Relaxed structures from a DFT study of these cases:
- N on Si's site with added H near the interface of SiO2 on Si(001) (model 2)
- N on Si's site near the interface of SiO2 on Si(001) (model 2)

They can include metastable forms and reference structures, such as a clean host or a free molecule. Learned potentials proposed many of the starting structures, and made any amorphous part.

A periodic cell (H6NO84Si166, charge +1), relaxed in r2SCAN:
257
Lattice="12.1738 0 0 0 12.1738 0 0.0833 -0.0539 29.9199" pbc="T T T"
H 12.117 8.185 0.066
Si 9.054 6.942 0.197
Si 7.016 10.745 0.546
Si 4.105 5.25 0.661
O 7.844 7.928 0.669
Si 0.923 0.406 0.824
O 8.593 5.569 0.925
H 3.515 1.226 1.129
Si 10.057 3.006 1.102
O 3.864 6.799 1.066
Si 11.15 7.752 1.088
Si 4.9 1.756 1.222
Si 0.021 4.093 1.221
O 2.032 11.421 1.155
Si 10.897 11.642 1.264
Si 7.306 8.838 1.941
O 2.97 9.096 1.901
Si 6.137 0.05 2.22
Si 8.723 4.587 2.231
Si 1.123 2.33 2.307
Si 4.726 3.756 2.369
Si 3.531 7.646 2.42
Si 9.912 1.146 2.494
Si 12.042 6.066 2.464
Si 10.98 9.65 2.469
Si 2.499 10.562 2.466
Si 6.725 4.26 3.539
Si 5.578 7.995 3.513
Si 7.919 0.653 3.646
Si 9.021 9.184 3.629
Si 4.345 11.491 3.626
Si 2.949 2.999 3.685
Si 1.784 6.67 3.708
Si 10.261 5.454 3.822
Si 0.618 10.22 3.838
Si 11.639 1.804 3.887
Si 6.114 6.114 4.897
Si 3.663 1.156 4.988
Si 7.288 2.463 5.003
Si 9.624 7.343 5.048
Si 4.932 9.706 5.028
Si 8.482 10.988 5.033
Si 2.378 4.831 5.055
Si 10.957 3.65 5.16
Si 1.212 8.425 5.173
Si 0.033 12.1 5.151
Si 4.279 5.467 6.313
Si 1.884 0.551 6.437
Si 5.47 1.806 6.375
Si 9.098 3.025 6.428
Si 7.839 6.692 6.405
Si 11.489 7.877 6.434
Si 3.093 9.087 6.413
Si 6.698 10.349 6.423
Si 10.319 11.534 6.433
Si 0.603 4.261 6.489
Si 4.867 3.647 7.725
Si 3.669 7.259 7.749
Si 9.704 1.198 7.787
Si 1.235 2.393 7.782
Si 8.48 4.861 7.761
Si 12.133 6.081 7.82
Si 7.266 8.509 7.78
Si 10.931 9.709 7.796
Si 2.478 10.907 7.797
Si 6.07 12.156 7.777
Si 7.886 0.588 9.147
Si 11.571 1.765 9.13
Si 3.057 3.021 9.128
Si 6.676 4.24 9.133
Si 10.303 5.452 9.148
Si 1.824 6.698 9.125
Si 5.447 7.907 9.143
Si 9.101 9.1 9.137
Si 0.616 10.306 9.129
Si 4.274 11.526 9.182
Si 3.653 1.192 10.516
Si 7.223 2.397 10.512
Si 10.892 3.597 10.464
Si 2.45 4.869 10.463
Si 6.092 6.092 10.47
Si 9.709 7.277 10.51
Si 1.238 8.507 10.528
Si 8.503 10.927 10.486
Si 12.173 12.11 10.509
Si 4.829 9.686 10.566
Si 9.085 2.945 11.835
Si 0.615 4.198 11.777
Si 4.289 5.472 11.827
Si 6.676 10.373 11.848
Si 1.847 0.509 11.864
Si 7.886 6.735 11.87
Si 11.566 7.937 11.88
Si 10.345 11.46 11.858
Si 5.408 1.834 11.953
Si 3.01 9.072 11.992
Si 11.87 5.936 12.999
Si 1.19 2.368 13.107
Si 8.397 4.802 13.092
Si 9.668 1.08 13.183
Si 7.379 8.634 13.224
Si 4.79 3.72 13.292
Si 3.719 7.198 13.287
Si 10.993 9.707 13.342
Si 6.003 12.138 13.262
Si 2.425 10.917 13.362
Si 11.556 1.687 14.407
Si 10.2 5.363 14.478
Si 5.564 8.027 14.525
Si 7.845 0.501 14.585
Si 2.815 3.249 14.552
Si 6.68 4.302 14.619
Si 9.16 9.16 14.718
Si 4.226 11.602 14.739
Si 0.646 10.234 14.774
Si 2.632 6.301 15.219
N 1.942 4.646 15.307
Si 10.894 3.493 15.702
Si 3.573 1.419 15.936
Si 7.367 2.409 15.858
Si 6.414 6.309 15.878
Si 9.465 7.113 15.882
Si 12.154 0.061 16.002
Si 1.283 8.235 16.033
Si 4.862 9.679 16.104
Si 8.493 10.99 16.148
O 7.947 6.688 16.488
Si 0.709 4.324 16.551
Si 4.283 6.297 16.99
Si 11.601 7.152 17.117
Si 10.102 0.269 17.218
Si 5.501 2.029 17.187
Si 9.322 2.566 17.174
O 0.222 5.724 17.247
Si 1.788 0.832 17.346
Si 3.279 8.4 17.422
Si 6.747 10.028 17.535
O 5.344 3.477 17.92
H 2.237 11.872 18.192
O 5.808 0.935 18.344
Si 1.493 2.989 18.316
Si 4.242 4.505 18.52
O 9.126 3.379 18.602
O 11.327 7.567 18.662
O 2.902 3.642 18.82
O 10.379 10.023 18.79
O 3.042 8.719 19.008
Si 5.977 11.649 19.017
Si 10.623 11.554 19.289
Si 7.279 8.478 19.379
O 0.436 3.14 19.545
O 6.312 7.162 19.498
O 8.85 8.017 19.459
Si 10.37 8.569 19.484
O 4.549 11.235 19.659
O 12.159 11.749 19.8
O 4.811 5.036 19.935
Si 8.951 3.171 20.207
O 7.042 11.703 20.234
O 8.05 1.864 20.455
O 9.659 11.914 20.545
Si 5.394 6.383 20.607
Si 2.977 8.386 20.6
H 6.996 9.273 20.591
O 2.411 0.033 20.79
O 10.387 2.885 20.87
O 8.247 4.426 20.949
O 11.061 8.784 20.92
Si 8.212 0.344 20.977
Si 11.986 2.889 21.018
O 4.126 7.314 21.011
O 1.482 7.909 20.977
Si 3.705 11.258 21.034
Si 0.828 0.018 21.125
O 3.244 9.757 21.398
O 0.346 1.481 21.582
Si 12.223 7.996 21.733
O 11.653 6.497 21.845
O 6.295 5.915 21.872
O 0.198 4.001 22.102
O 4.627 11.768 22.246
Si 7.342 4.733 22.274
O 0.619 11.154 22.317
H 8.08 0.239 22.43
O 6.6 3.358 22.727
Si 12.01 5.345 22.905
O 0.159 8.751 23.163
O 8.241 5.202 23.542
Si 12.22 10.319 23.559
O 1.133 5.827 23.717
Si 4.609 0.036 23.798
O 4.934 1.608 23.8
O 10.691 10.8 23.789
O 10.812 5.232 23.962
Si 6.114 2.646 24.104
O 3.143 11.917 24.413
Si 9.415 4.777 24.587
O 9.525 3.168 24.735
O 5.711 11.435 24.671
O 7.315 1.841 24.848
O 8.2 10.649 24.781
O 5.58 6.387 24.945
O 0.941 10.579 24.888
O 3.226 5.211 24.993
O 6.302 8.905 24.954
Si 9.717 11.11 25.042
O 5.525 3.79 25.066
Si 1.643 5.412 25.179
O 9.654 0.545 25.276
Si 6.724 10.407 25.368
Si 8.815 1.918 25.465
Si 4.734 5.118 25.487
Si 2.382 11.008 25.503
O 0.958 3.986 25.591
Si 6.031 7.623 25.88
O 3.279 9.717 25.889
O 9.193 5.478 26.036
O 1.287 6.62 26.205
O 10.308 10.177 26.221
O 2.911 2.488 26.522
O 7.369 7.259 26.711
O 0.447 1.567 26.821
Si 1.372 2.923 26.751
O 4.846 7.926 26.938
O 2.166 11.787 26.902
O 8.748 2.25 27.043
O 6.678 10.534 27.002
O 4.718 5.167 27.106
H 3.611 2.626 27.17
Si 8.27 6.032 27.249
Si 3.714 9.01 27.291
O 12.015 8.504 27.498
Si 1.089 7.433 27.593
Si 11.129 9.878 27.569
Si 0.899 0.244 27.676
O 7.297 4.821 27.738
O 12.009 11.214 27.849
O 2.419 8.3 27.946
O 5.43 2.921 28.077
O 1.144 3.703 28.134
Si 5.764 4.516 28.137
O 5.508 0.301 28.271
O 4.402 10.072 28.32
Si 5.823 10.871 28.364
O 9.266 0.155 28.502
Si 8.864 1.725 28.55
O 9.139 6.587 28.509
O 0.91 6.283 28.741
O 10.004 9.791 28.761
Si 5.859 1.683 29.044
O 1.259 0.752 29.178
O 7.45 1.83 29.323
Si 1.306 4.79 29.294
O 9.877 2.64 29.415
O 5.486 5.128 29.601
Si 9.383 11.092 29.583
O 2.874 4.723 29.759

A periodic cell (H6NO84Si166, charge +1), relaxed in r2SCAN:
257
Lattice="12.1738 0 0 0 12.1738 0 0.0833 -0.0539 29.9199" pbc="T T T"
H 12.127 8.207 0.07
Si 9.061 6.952 0.194
Si 7.025 10.755 0.546
Si 4.106 5.264 0.668
O 7.852 7.943 0.662
Si 0.928 0.421 0.827
O 8.6 5.585 0.932
Si 10.051 3.022 1.097
O 3.875 6.816 1.07
Si 11.156 7.768 1.088
H 3.516 1.242 1.153
Si 4.904 1.767 1.232
Si 0.015 4.105 1.226
O 2.042 11.439 1.156
Si 10.904 11.656 1.271
Si 7.317 8.851 1.94
O 2.98 9.116 1.901
Si 6.146 0.062 2.223
Si 8.73 4.609 2.241
Si 1.128 2.348 2.308
Si 4.736 3.774 2.373
Si 3.539 7.665 2.423
Si 9.917 1.165 2.493
Si 12.048 6.083 2.465
Si 10.987 9.665 2.473
Si 2.508 10.581 2.467
Si 6.733 4.288 3.546
Si 5.586 8.019 3.514
Si 7.926 0.677 3.647
Si 9.027 9.203 3.631
Si 4.353 11.511 3.628
Si 2.954 3.024 3.686
Si 1.788 6.694 3.709
Si 10.27 5.481 3.831
Si 0.626 10.243 3.839
Si 11.642 1.829 3.888
Si 6.127 6.148 4.903
Si 3.673 1.181 4.985
Si 7.301 2.492 5.005
Si 4.941 9.73 5.032
Si 8.49 11.011 5.031
Si 2.387 4.858 5.056
Si 9.64 7.373 5.061
Si 10.967 3.676 5.167
Si 1.219 8.452 5.177
Si 0.039 12.125 5.151
Si 4.287 5.506 6.311
Si 1.893 0.582 6.433
Si 5.478 1.843 6.368
Si 9.107 3.054 6.437
Si 7.853 6.725 6.416
Si 3.098 9.119 6.415
Si 6.708 10.377 6.423
Si 10.324 11.563 6.432
Si 0.613 4.294 6.494
Si 11.501 7.921 6.453
Si 4.876 3.688 7.717
Si 6.082 0.02 7.764
Si 9.716 1.22 7.791
Si 1.244 2.42 7.78
Si 8.497 4.895 7.773
Si 12.143 6.117 7.827
Si 3.679 7.298 7.752
Si 7.296 8.553 7.789
Si 10.945 9.762 7.819
Si 2.484 10.941 7.8
Si 7.889 0.612 9.146
Si 11.578 1.798 9.13
Si 3.062 3.076 9.115
Si 6.68 4.271 9.129
Si 1.834 6.749 9.13
Si 5.467 7.948 9.133
Si 10.317 5.489 9.158
Si 9.123 9.139 9.166
Si 0.631 10.378 9.161
Si 4.286 11.577 9.164
Si 3.664 1.249 10.491
Si 7.235 2.423 10.504
Si 10.931 3.624 10.455
Si 2.436 4.91 10.465
Si 6.112 6.135 10.46
Si 9.758 7.327 10.531
Si 1.237 8.562 10.534
Si 4.878 9.751 10.542
Si 8.524 10.976 10.518
Si 12.198 0.014 10.565
Si 9.104 2.965 11.79
Si 0.578 4.291 11.783
Si 4.29 5.528 11.795
Si 1.885 0.676 11.907
Si 5.412 1.842 11.937
Si 7.91 6.756 11.851
Si 11.591 7.95 11.912
Si 3.038 9.192 11.924
Si 6.703 10.397 11.886
Si 10.36 11.516 11.906
Si 8.468 4.82 13.044
Si 9.705 1.167 13.213
Si 1.251 2.567 13.201
Si 4.812 3.758 13.244
Si 12.136 6.056 13.202
Si 3.688 7.302 13.198
Si 7.387 8.616 13.248
Si 6.023 -0.001 13.298
Si 2.47 11.034 13.314
Si 10.979 9.72 13.36
Si 11.598 1.831 14.44
Si 10.212 5.405 14.427
Si 6.737 4.237 14.496
Si 1.877 6.56 14.514
Si 5.528 8.012 14.509
Si 7.882 0.532 14.608
Si 2.942 3.432 14.664
Si 0.664 10.41 14.678
Si 9.163 9.112 14.789
Si 4.235 11.627 14.779
N 2.392 5.104 15.65
Si 6.242 6.156 15.718
Si 11.056 3.669 15.755
Si 7.445 2.452 15.878
Si 9.282 6.971 15.923
Si 1.318 8.448 15.868
Si 12.168 0.156 15.967
Si 3.62 1.511 15.986
Si 4.876 9.62 16.128
Si 8.51 10.988 16.15
O 7.728 6.559 16.443
O 12.069 8.129 16.636
Si 0.713 4.82 16.771
Si 3.876 5.908 16.775
Si 10.147 0.248 17.218
Si 5.58 2.06 17.229
Si 9.447 2.61 17.185
Si 1.721 1.058 17.304
Si 11.311 6.83 17.265
Si 3.231 8.217 17.256
Si 6.758 10.022 17.541
O 5.372 3.444 18.069
H 2.134 0.052 18.311
O 5.919 0.915 18.32
Si 1.385 3.185 18.358
O 9.202 3.38 18.627
Si 4.18 4.416 18.573
O 10.479 9.837 18.719
O 11.092 7.176 18.84
O 2.871 3.533 18.937
O 3.044 8.393 18.878
Si 5.98 11.636 19.018
Si 10.651 11.385 19.23
O 6.244 7.144 19.443
Si 7.187 8.486 19.397
Si 10.322 8.438 19.527
O 0.325 3.254 19.581
O 8.752 8.066 19.59
O 4.505 11.289 19.588
O 12.156 11.629 19.807
O 4.695 5.097 19.927
Si 8.945 3.14 20.214
O 6.979 11.672 20.291
O 8.116 1.776 20.385
O 9.616 11.723 20.439
Si 2.938 8.3 20.502
Si 5.358 6.398 20.604
H 6.787 9.252 20.596
O 2.384 0.07 20.779
Si 8.241 0.261 20.936
O 8.164 4.373 20.905
O 1.458 7.806 20.918
O 11.06 8.732 20.924
O 10.339 2.93 20.984
Si 3.65 11.248 20.958
Si 0.803 -0.009 21.108
Si 11.939 2.905 21.064
O 4.132 7.353 21.065
O 3.11 9.749 21.163
O 0.283 1.456 21.51
Si 12.228 7.943 21.726
O 6.275 5.899 21.844
O 11.636 6.455 21.873
O 0.213 3.958 22.182
O 4.562 11.634 22.222
Si 7.311 4.708 22.254
O 0.627 11.176 22.346
H 8.188 0.201 22.398
O 6.573 3.338 22.718
Si 12.001 5.32 22.949
O 0.207 8.738 23.129
O 8.238 5.181 23.5
Si 12.229 10.297 23.558
O 4.938 1.536 23.711
O 1.119 5.84 23.743
Si 4.59 -0.033 23.756
O 10.692 10.751 23.789
O 10.8 5.21 23.998
Si 6.081 2.597 24.079
O 3.136 11.893 24.413
Si 9.384 4.755 24.579
O 5.705 11.382 24.626
O 9.482 3.145 24.72
O 7.283 1.805 24.838
O 8.196 10.607 24.766
O 0.937 10.547 24.896
O 5.46 3.724 25.041
O 3.225 5.229 24.991
O 5.613 6.33 24.953
O 6.297 8.865 24.956
Si 9.708 11.081 25.032
O 9.63 0.52 25.25
Si 1.645 5.422 25.199
Si 6.718 10.372 25.352
Si 8.786 1.889 25.453
Si 4.729 5.079 25.482
Si 2.375 10.992 25.51
O 0.962 3.994 25.605
Si 6.023 7.586 25.886
O 3.277 9.706 25.9
O 9.147 5.461 26.022
O 1.291 6.629 26.221
O 10.297 10.172 26.229
O 2.914 2.493 26.52
O 7.35 7.247 26.744
O 0.449 1.572 26.823
Si 1.376 2.926 26.761
O 4.817 7.886 26.919
O 2.16 11.785 26.9
O 8.729 2.226 27.03
O 6.67 10.532 26.983
O 4.716 5.133 27.099
H 3.612 2.611 27.173
Si 8.257 6.016 27.26
Si 3.713 8.991 27.296
O 12.012 8.509 27.505
Si 1.084 7.439 27.61
Si 11.125 9.882 27.575
Si 0.897 0.247 27.677
O 7.293 4.8 27.751
O 12.003 11.22 27.846
O 2.414 8.303 27.966
O 5.422 2.905 28.086
O 1.157 3.703 28.147
Si 5.757 4.499 28.145
O 5.496 0.286 28.274
O 4.42 10.041 28.322
Si 5.83 10.86 28.359
O 9.283 0.162 28.506
Si 8.858 1.725 28.546
O 9.143 6.574 28.508
O 0.896 6.285 28.751
O 10.005 9.797 28.772
Si 5.852 1.667 29.052
O 1.26 0.756 29.177
O 7.444 1.811 29.32
Si 1.303 4.795 29.306
O 9.857 2.662 29.407
O 5.478 5.132 29.598
Si 9.391 11.102 29.592
O 2.869 4.741 29.774

A periodic cell (H6NO84Si166, net moment 1 μB), relaxed in r2SCAN:
257
Lattice="12.1738 0 0 0 12.1738 0 0.0833 -0.0539 29.9199" pbc="T T T"
H 12.104 8.179 0.065
Si 9.048 6.939 0.202
Si 7.014 10.742 0.553
Si 4.1 5.247 0.666
O 7.835 7.924 0.667
Si 0.918 0.406 0.829
O 8.587 5.563 0.924
H 3.511 1.223 1.122
Si 10.051 3.005 1.108
O 3.855 6.796 1.065
Si 11.143 7.749 1.095
Si 4.896 1.753 1.225
Si 0.015 4.092 1.228
O 2.026 11.417 1.152
Si 10.891 11.64 1.269
Si 7.301 8.832 1.947
O 2.964 9.094 1.897
Si 6.13 0.047 2.225
Si 8.717 4.586 2.236
Si 1.118 2.328 2.313
Si 4.721 3.753 2.373
Si 3.523 7.644 2.422
Si 9.905 1.144 2.498
Si 12.037 6.064 2.47
Si 10.973 9.648 2.473
Si 2.492 10.559 2.466
Si 6.72 4.259 3.545
Si 5.57 7.992 3.516
Si 9.013 9.18 3.633
Si 4.334 11.489 3.629
Si 7.912 0.652 3.652
Si 2.944 2.998 3.691
Si 1.779 6.67 3.713
Si 10.255 5.453 3.827
Si 0.613 10.218 3.841
Si 11.632 1.803 3.892
Si 6.107 6.113 4.903
Si 3.657 1.154 4.993
Si 7.282 2.462 5.01
Si 4.922 9.704 5.03
Si 8.473 10.983 5.036
Si 2.371 4.83 5.06
Si 9.619 7.34 5.056
Si 10.951 3.648 5.167
Si 1.204 8.424 5.178
Si 0.026 12.098 5.155
Si 4.271 5.466 6.319
Si 1.876 0.551 6.443
Si 5.462 1.805 6.381
Si 9.091 3.024 6.435
Si 7.832 6.69 6.412
Si 11.484 7.876 6.442
Si 3.085 9.085 6.419
Si 6.687 10.347 6.425
Si 10.31 11.531 6.434
Si 0.598 4.261 6.497
Si 4.858 3.646 7.733
Si 9.701 1.192 7.789
Si 1.226 2.391 7.789
Si 8.477 4.861 7.772
Si 12.126 6.079 7.83
Si 3.659 7.257 7.757
Si 7.259 8.512 7.782
Si 10.922 9.708 7.801
Si 2.469 10.905 7.803
Si 6.063 12.154 7.78
Si 7.879 0.587 9.148
Si 11.557 1.771 9.136
Si 3.045 3.024 9.137
Si 6.668 4.239 9.137
Si 1.818 6.696 9.139
Si 5.441 7.903 9.146
Si 9.091 9.093 9.139
Si 0.61 10.304 9.137
Si 10.296 5.452 9.159
Si 4.268 11.525 9.187
Si 3.647 1.192 10.52
Si 7.226 2.397 10.515
Si 10.909 3.601 10.477
Si 2.428 4.862 10.483
Si 6.088 6.092 10.479
Si 9.718 7.291 10.516
Si 1.218 8.506 10.541
Si 8.501 10.926 10.486
Si 12.169 12.113 10.509
Si 4.826 9.684 10.571
Si 9.082 2.953 11.829
Si 0.579 4.241 11.804
Si 4.279 5.47 11.828
Si 1.839 0.519 11.871
Si 7.888 6.728 11.864
Si 11.553 7.9 11.888
Si 6.679 10.368 11.85
Si 10.344 11.46 11.861
Si 5.407 1.835 11.953
Si 3.003 9.069 11.99
Si 1.192 2.393 13.102
Si 8.421 4.809 13.103
Si 9.673 1.089 13.177
Si 12.084 6.026 13.163
Si 7.39 8.627 13.223
Si 4.79 3.72 13.299
Si 3.718 7.2 13.289
Si 11.002 9.695 13.326
Si 6.007 12.138 13.259
Si 2.425 10.918 13.36
Si 11.561 1.702 14.403
Si 10.229 5.387 14.434
Si 5.572 8.018 14.517
Si 7.852 0.504 14.58
Si 2.821 3.238 14.559
Si 6.688 4.304 14.604
Si 9.176 9.152 14.716
Si 4.233 11.593 14.736
Si 0.645 10.229 14.769
Si 2.608 6.298 15.202
N 1.977 4.625 15.346
Si 10.898 3.521 15.687
Si 3.585 1.409 15.933
Si 7.373 2.413 15.852
Si 6.425 6.304 15.872
Si 9.48 7.094 15.872
Si 12.162 0.066 15.989
Si 1.29 8.235 16.043
Si 4.867 9.668 16.098
Si 8.504 10.988 16.138
O 7.955 6.685 16.488
Si 0.714 4.318 16.557
Si 4.284 6.297 16.97
Si 11.607 7.145 17.113
Si 10.111 0.277 17.204
Si 5.509 2.028 17.182
Si 9.336 2.575 17.156
Si 1.797 0.828 17.341
O 0.238 5.722 17.26
Si 3.281 8.396 17.418
Si 6.754 10.032 17.524
O 5.348 3.474 17.92
H 2.235 11.863 18.187
Si 1.5 2.986 18.313
O 5.817 0.939 18.351
Si 4.245 4.511 18.504
O 9.138 3.375 18.599
O 11.333 7.558 18.664
O 2.908 3.645 18.822
O 10.411 10.025 18.779
O 3.063 8.723 19.013
Si 5.984 11.648 19.01
Si 10.633 11.561 19.27
Si 7.284 8.489 19.369
O 6.332 7.161 19.497
O 8.859 8.039 19.468
Si 10.386 8.573 19.475
O 0.455 3.128 19.559
O 4.556 11.238 19.661
O 12.165 11.764 19.801
O 4.816 5.04 19.925
Si 8.962 3.164 20.199
O 7.042 11.702 20.237
O 8.058 1.861 20.457
O 9.664 11.905 20.532
Si 5.405 6.382 20.595
Si 2.993 8.386 20.598
H 6.988 9.274 20.585
O 2.417 0.035 20.801
O 10.395 2.875 20.871
O 8.261 4.418 20.95
O 11.077 8.788 20.915
Si 8.22 0.338 20.967
Si 11.993 2.882 21.022
O 4.144 7.318 21.016
O 1.499 7.902 20.984
Si 3.711 11.257 21.033
Si 0.833 0.021 21.126
O 3.251 9.757 21.403
O 0.353 1.479 21.604
Si 0.061 7.996 21.725
O 11.659 6.499 21.844
O 6.302 5.907 21.866
O 0.193 3.998 22.111
O 4.632 11.765 22.25
Si 7.347 4.726 22.265
O 0.62 11.151 22.315
H 8.097 0.233 22.423
O 6.603 3.353 22.723
Si 12.008 5.346 22.904
O 0.165 8.747 23.161
O 8.239 5.194 23.543
Si 12.222 10.315 23.554
O 1.131 5.825 23.72
Si 4.61 0.034 23.799
O 4.936 1.606 23.805
O 10.692 10.793 23.79
O 10.811 5.239 23.965
Si 6.117 2.646 24.101
O 3.145 11.917 24.417
Si 9.415 4.777 24.586
O 9.532 3.167 24.739
O 5.711 11.435 24.679
O 7.318 1.844 24.849
O 8.199 10.647 24.785
O 5.576 6.388 24.946
O 0.941 10.578 24.886
O 3.225 5.21 24.995
O 6.301 8.905 24.959
Si 9.717 11.106 25.04
O 5.526 3.79 25.061
Si 1.642 5.411 25.181
O 9.655 0.542 25.274
Si 6.724 10.406 25.373
Si 8.819 1.917 25.465
Si 4.734 5.115 25.485
Si 2.379 11.007 25.503
O 0.957 3.986 25.595
Si 6.028 7.622 25.883
O 3.276 9.716 25.891
O 9.188 5.476 26.036
O 1.287 6.62 26.207
O 10.306 10.174 26.221
O 2.908 2.489 26.527
O 7.365 7.255 26.714
O 0.446 1.566 26.821
Si 1.368 2.923 26.756
O 4.842 7.925 26.939
O 2.162 11.786 26.902
O 8.752 2.246 27.044
O 6.679 10.532 27.006
O 4.719 5.164 27.104
H 3.608 2.629 27.174
Si 8.267 6.028 27.253
Si 3.712 9.01 27.293
O 12.014 8.503 27.498
Si 1.087 7.431 27.597
Si 11.125 9.876 27.571
Si 0.896 0.243 27.679
O 7.293 4.816 27.739
O 12.006 11.213 27.846
O 2.417 8.3 27.948
O 5.426 2.918 28.078
O 1.137 3.702 28.138
Si 5.76 4.513 28.14
O 5.507 0.298 28.271
O 4.401 10.071 28.32
Si 5.825 10.869 28.371
O 9.263 0.153 28.504
O 9.135 6.584 28.511
Si 8.863 1.724 28.552
O 0.908 6.28 28.742
O 10 9.791 28.761
Si 5.855 1.681 29.049
O 1.254 0.75 29.18
O 7.447 1.831 29.319
Si 1.301 4.787 29.302
O 9.874 2.641 29.417
O 5.48 5.128 29.602
Si 9.379 11.091 29.588
O 2.871 4.72 29.756
